DFT results

Within GGA-PBE, the (010) surface of TiNiGe2 [Pmn21] (11.5 Å film) (remark: doubtful: it includes the strain energy of another functional's geometry) is found to have an E_surf of 1.11 J/m2. monoclinic HfZrSiGeO8 [Pm] was studied in r2SCAN+D3(BJ) (remark: doubtful), where its hole effective mass m_h* harmonically averaged over directions equals 3.247 mₑ. Chromium incorporated on the tin sublattice (Cr_Sn) in orthorhombic HfSnS4 [Imma] (1 in every 4 substituted) was studied in PET-OMat-S (machine-learned potential), where its ΔE_sub equals -0.45 eV. A neutral H interstitial in Li3Sb [Fm-3m] (32-atom cell, Sb-rich) was studied in r²SCAN (remark: doubtful: it includes the strain energy of another functional's geometry), where its E_form equals 1.35 eV.